Calculations on CrSb(SeO3)4 (P21/c, no. 14) with r2SCAN+U yield a volume of 14.4 Å³ per atom.
With DFT (r2SCAN), we obtain for Cr4SiSe8 (F-43m, no. 216) a bulk/shear modulus ratio of 1.87, a speed of longitudinal sound waves of 4.33 km s⁻¹, a transverse acoustic velocity of 2.42 km s⁻¹, an average sound velocity of 2.69 km s⁻¹, a Debye temperature of 287 K and a minimum phonon thermal conductivity of 0.66 W/m-K.
Calculations on Sr(PF6)Cl (R3m) with DFT (r2SCAN) yield a volume of 15.8 Å³ per atom.
Calculations on K3Ba2NpO6 (C2/m, no. 12) with r2SCAN shifted to the HSE06 gap yield a refractive index n for 589 nm light polarised normal to (001) of 1.79, a n_a(589 nm) of 1.84 and a real part of the refractive index for E ∥ b at 589 nm of 1.86.